{"compound": "YIrO₄", "space_group": "P2₁/c", "method": "r²SCAN", "bulk modulus [GPa]": 128}
{"compound": "SrMoO₃", "space_group": "Imma", "measured": "SrMoO3 (perovskite, Pm-3m): density = 6.12 g/cm³ (from unit-cell volume)", "method": "r²SCAN", "density [g/cm³]": 6.08, "energy above competing phases [meV/atom]": -9, "cohesive energy [eV/atom]": 5.83, "states at Fermi level [per eV per atom]": 0.30}
{"compound": "Sc11Nb3O24", "space_group": "P1", "system": "Mn on Sc's site", "method": "r2SCAN, against HSE06's band edges", "defect's donor level, below the conduction-band bottom [eV]": 2.55, "defect's acceptor level, above the valence-band top [eV]": 3.16, "defect's deepest level, from the nearer band edge [eV]": 2.25}
{"compound": "RuRh4", "space_group": "R-3m", "system": "(01-18) surface", "method": "r²SCAN", "surface energy [J/m²]": 2.51}